{"formula": "gas-phase dissociative electron attachment e⁻ + Ru(Me-amd)2(CO)2 → Ru(Me-amd)(CO)2⁻ + Me-amd", "case": "Me-amd: N,N'-dimethylacetamidinato", "xc": "ωB97M-V//ωB97X-D3(BJ)", "remark": "not checked against measurements", "thermochemical threshold E_th(0 K) [eV]": 1.56}
{"formula": "CaAuGa", "sg": "Pnma", "case": "DFT-r2SCAN optimised structure, b_0 < a_0 < c_0", "xc": "r2SCAN + spin-orbit coupling", "⟨v_F⟩ [×10⁵ m/s]": 5.63}
{"formula": "surface reaction HCOOH_ads → COOH_ads + H_ads on Rh(111) with 6.0 × 10¹⁴ cm⁻² of preadsorbed Cl", "case": "periodic surface cell of 1.01 square nanometres", "xc": "rev-vdW-DF2", "remark": "not checked against measurements", "ΔE_rxn (species adsorbed separately) [eV]": -0.29}
{"formula": "gas-phase electron-impact dissociative ionization GeH2(SiH3) + e⁻ → GeH(SiH3)⁺ (rearranged) + H + 2e⁻", "xc": "PBE0-D3(BJ)//ωB97X-D3(BJ)", "remark": "not checked against measurements", "thermochemical threshold E_th(0 K) [eV]": 10.51}
{"formula": "*CH2NHC → *CHNHC + *H over Ni(111)", "xc": "harmonic transition-state theory on rev-vdW-DF2", "remark": "this method missed its lab check on barriers", "lg(k_fwd/s⁻¹) at 200 °C": 7.1, "lg(k_fwd/s⁻¹) at 300 °C": 8.2, "lg(k_fwd/s⁻¹) at 400 °C": 9.0, "log10(k_rev/s⁻¹) at 300 °C, per site at unit coverages": 7.9}
{"formula": "amorphous multicomponent oxide with In, Ga and Zn cations in a mole ratio of 3:2:1", "case": "O atom (bonded to 3 In; 3.49 Å from the defect) at an O vacancy (charge +2; the missing O was bonded to 2 In, 1 Ga and 1 Zn; nearest metals Zn at 2.5 Å, In at 2.8 Å, Ga at 2.8 Å, In at 3.3 Å and In at 3.5 Å)", "xc": "HSE06 on r2SCAN geometries", "remark": "such values missed their lab check; a learned potential made the glass; includes a lasting rearrangement of the glass", "¹⁷O NMR quadrupolar coupling parameter C_Q [MHz]": 6.53}
{"formula": "CuCl2 (001)", "case": "reaction Cu(NMe3)* + 2 Cl* → Cu vacancy + CuCl2(NMe3)(g) at a top Cu atom (originally bonded to 4 Cl), in-plane supercell area: 1.67 nm2", "xc": "r2SCAN+rVV10", "remark": "not checked against measurements; a lower magnetic state may exist; a state may be metastable", "desorption energy of the etching product [eV]": 2.42}
{"formula": "amorphous In-Ga-Zn oxide (In:Ga:Zn = 1:1:2)", "case": "O atom (bonded to 1 In, 1 Ga and 1 Zn; 3.91 Å from the defect) at interstitial H (charge -1; as a hydroxyl; nearest metals Zn at 2.4 Å, Zn at 2.5 Å, Zn at 2.6 Å, In at 2.8 Å and Zn at 3.1 Å)", "xc": "r2SCAN", "remark": "such values missed their lab check; a learned potential made the glass; it may ionize in a larger cell; metals trap two of the electrons, and in HSE06 such forms are almost never as stable as charge +1", "¹⁷O NMR quadrupolar coupling parameter C_Q [MHz]": 5.50, "electric field gradient asymmetry parameter": 0.18}